First-principles data

Ba3Sc4O9 (R-3m), on the lattice of Ba3Lu4O9 / PBEsol (remark: without LO-TO splitting) / top zone-centre optical mode: 612 1/cm
Ta4Mo (R-3m, no. 166), uniaxial strain ε = +1.5% along [11-20] / SevenNet-l3i5 (machine-learned potential) (remark: without LO-TO splitting) / top zone-centre optical mode: 170 1/cm
HgRhF6 (R-3, no. 148) / r²SCAN (remark: without LO-TO splitting) / top zone-centre optical mode: 584 1/cm
ordered Cd0.75Hg0.25Te (R3m, no. 160) / r²SCAN (remark: without LO-TO splitting) / top zone-centre optical mode: 154 1/cm